Simulation summary

bixbyite In$_2$O$_3$, Be$_{In}$, charge +1, spin 1, on the In site with 6 O at a mean 2.19 Å, about C1 symmetry, nucleus: In with 6 O at 2.11 to 2.25 Å, 2.25 Å from the atom with the most spin by PBEsol on HSE06 geometries (remark: a lower, rearranged state exists; the isotropic part lacks core polarization) → isotropic ¹¹⁵In hyperfine coupling a -32.9 MHz, axial ¹¹⁵In hyperfine coupling b (A∥ = a + 2b) -1.02 MHz
InP, nearest-neighbor V$_{P}$–Se$_{P}$ pair, charge +1, spin 1/2, about C1 symmetry, nucleus: In with 4 P at 2.55 to 2.57 Å, 8.4 Å from the atom with the most spin by DD-PBE0 on HSE06 geometries (remark: this charge is never the stable one; the isotropic part lacks core polarization) → isotropic ¹¹⁵In hyperfine coupling a 117 MHz, axial ¹¹⁵In hyperfine coupling b (A∥ = a + 2b) 6.86 MHz